La diffusion in bulk fcc Rh
functional: DFT (PBEsol)
remark: the same calculation in r2SCAN missed its lab check
La–V pair migration energy (Rh sites): 2.15 eV